Simulation summary

OH-terminated amorphous HfO2 (6.7 OH nm⁻²), surface Hf atom (bonded to 6 O, and to N of the adsorbate; 1.4 Å below the adsorbate-free surface's top heavy atom) beside intact adsorbed Sn(NMe2)4, adsorption density 0.84 nm⁻² / HSE06 ΔSCF on r²SCAN+rVV10 geometries (remark: its lab check passed, but had no case like this; one small patch, and a learned potential made the glass; its calibration, in a metal, may not carry over; at best metastable, as a reacted form is lower; a bond of the surface opens; less sure for a transition metal in a compound) / Hf 4f7/2 core-level binding energy (CLBE, from the surface's pre-adsorption vacuum level, aligned to one measured peak) 21.13 eV